DFT results

Ni3NbO6 in Pna21 by r2SCAN+U => formation enthalpy -1.77 eV/atom
Cu3In2Sb4 in P-42m by r2SCAN+rVV10 => formation enthalpy 0.14 eV/atom
CrRh2Pt in P4/mmm by DFT (r2SCAN) => formation enthalpy -0.24 eV/atom
PbOs2O6 in P-31m by DFT (r2SCAN) => formation enthalpy -1.16 eV/atom